Crystal	Symmetry	Functional	Result
NaAlSe2	I4/mcm	r2SCAN	E_form -1.21 eV/atom
MgHfWO6	P312	r2SCAN	E_form -2.95 eV/atom
Te3SeO8	P21, No. 4	r²SCAN, of the electrons alone, at long wavelengths	refractive index anisotropy (Δn) 0.209; real part of the refractive index 2.239
Mg2Mo3C	P4132, No. 213	PBEsol	magnetic moment 0.00 Bohr magnetons per atom